First-principles data

- ST12 germanium, Ni_Ge center (site 1 of 2), 1 in every 48 substituted: LC-ωPBE (remark: doubtful) calculated widest band gap in the vicinity of the Fermi level 4.490 eV, calculated energy separation between the highest filled and lowest empty states 4.490 eV